Calculated properties

PBEsol gives VNbC (I$\bar{4}$m2, tetragonal) a bulk modulus B of 204 GPa.